First-principles data

ωB97X-D3(BJ) gives gaseous Zr(NHtBu)(OMe)3⁻ (doublet, anion of: (tert-butylamido)trimethoxozirconium) (remark: the ion is at best metastable) a lowest single-ligand methoxide spin population (Hirshfeld analysis) of 0.03 and a maximum Hirshfeld spin population on a single methoxide ligand of 0.09.